DFT results

1. tetragonal MoSrO4, (001) plane strained biaxially by +1.5%, remaining dimensions unchanged: HSE calculated VBM–CBM gap 5.26 eV
2. Pb2SiGe3 (Cm, No. 8), using the Sn2SiGe3 cell parameters: r²SCAN calculated VBM–CBM gap 0.00 eV
3. SrIn2P2 (P63/mmc): DD-RSH-CAM+SOC calculated VBM–CBM gap 0.91 eV
4. CdAg2SiSe4 (I-42m, No. 121), +1% uniaxial deformation along [001]: r²SCAN calculated VBM–CBM gap 0.78 eV
5. Sn2GeSi5 (Pm, No. 6): HISS calculated VBM–CBM gap 0.66 eV
6. Ga2Bi2SrO7 (R32, No. 155), using the SrBi2Al2O7 cell parameters: DD-r²SCANH calculated VBM–CBM gap 5.47 eV
7. NbGaBa2O6 (Fm-3m, No. 225), -3% equibiaxial strain in (111): HSE calculated VBM–CBM gap 4.80 eV
8. AlCuNi2 (I4/mmm, No. 139), -1% equibiaxial strain in (001): HSE calculated VBM–CBM gap 0.00 eV
9. Al2BP3 (I-4m2, No. 119), shear strain of +4.5% between the [001] and [110] directions: r²SCANh calculated VBM–CBM gap 1.60 eV
10. zinc-blende ZnSe, +1.5% uniaxial deformation along [110]: LDA calculated VBM–CBM gap 0.97 eV; vs lab value: unstrained ZnSe (zincblende, F-43m): band gap 2.7 eV (298 K)
11. SnRhTa (F-43m, No. 216), (001) plane strained biaxially by +4.5%, remaining dimensions unchanged: WC calculated VBM–CBM gap 0.84 eV
12. SnSi2 (C2/m): evGW0@r²SCAN calculated VBM–CBM gap 0.73 eV